We ran DFT (PBEsol) on D022-TiNi3 and found that its lowest Γ-point phonon frequency excluding acoustic modes (imaginary reported as negative) is 203.3 cm-1.

We ran DFT (PBEsol) on hexagonal Pd6SnTe2 (space group P-62m, hexagonal) and found that its lowest Γ-point phonon frequency excluding acoustic modes (imaginary reported as negative) is 52.01 cm-1.

We ran PET-OMat-S (machine-learned potential) on rhombohedral CoCu (space group R-3m, rhombohedral) and found that its lowest Γ-point phonon frequency excluding acoustic modes (imaginary reported as negative) is 83.91 cm-1.

When monoclinic Hf3TaNb2C6 (space group C2/m, monoclinic) is calculated with PET-MAD-S 1.6 (machine-learned potential), the lowest Γ-point phonon frequency excluding acoustic modes (imaginary reported as negative) is 109.5 cm-1.

When monoclinic YAgS2 (space group P2/m, monoclinic) is calculated with SevenNet-0 (machine-learned potential), the lowest Γ-point phonon frequency excluding acoustic modes (imaginary reported as negative) is 28.55 cm-1.

We ran DFT (PBEsol) on Ti4CuGa5 (space group P4/m) and found that its lowest Γ-point phonon frequency excluding acoustic modes (imaginary reported as negative) is 93.25 cm-1.

When trigonal MgYNi2Ga2 (space group P-3m1, trigonal) is calculated with DFT (PBEsol), the lowest Γ-point phonon frequency excluding acoustic modes (imaginary reported as negative) is 85.68 cm-1.

We ran EAM (force field) on monoclinic AgCu9 (space group C2/m, monoclinic) and found that its lowest Γ-point phonon frequency excluding acoustic modes (imaginary reported as negative) is 77.49 cm-1.

When tetragonal V3Ru2 (space group P4/mmm, tetragonal) is calculated with MACE-MPA-0 (machine-learned potential), the lowest Γ-point phonon frequency excluding acoustic modes (imaginary reported as negative) is 67.40 cm-1.

When trigonal Hg3S2Se (space group P3m1, trigonal) is calculated with DFT (PBEsol), the lowest Γ-point phonon frequency excluding acoustic modes (imaginary reported as negative) is 20.52 cm-1.

We ran MACE-MPA-0 (machine-learned potential) on monoclinic Ni3CuSn3 (space group Cm, monoclinic) and found that its lowest Γ-point phonon frequency excluding acoustic modes (imaginary reported as negative) is 58.30 cm-1.

When double perovskite Ca2AlNbO6 is calculated with MACE-MPA-0 (machine-learned potential), the lowest Γ-point phonon frequency excluding acoustic modes (imaginary reported as negative) is 112.3 cm-1.

We ran DFT (PBEsol) on orthorhombic SrNi2Ga2 (space group Fddd, orthorhombic) and found that its lowest Γ-point phonon frequency excluding acoustic modes (imaginary reported as negative) is 50.84 cm-1.

We ran PET-OMat-S (machine-learned potential) on trigonal LiGeBiTe3 (space group P3m1, trigonal) and found that its lowest Γ-point phonon frequency excluding acoustic modes (imaginary reported as negative) is 48.27 cm-1.

When tetragonal Ca4AuZn (space group P4/mmm, tetragonal) is calculated with MACE-MPA-0 (machine-learned potential), the lowest Γ-point phonon frequency excluding acoustic modes (imaginary reported as negative) is 40.45 cm-1.

We ran DFT (PBEsol) on monoclinic Pd6Au2Ag (space group C2/m, monoclinic) and found that its lowest Γ-point phonon frequency excluding acoustic modes (imaginary reported as negative) is 67.85 cm-1.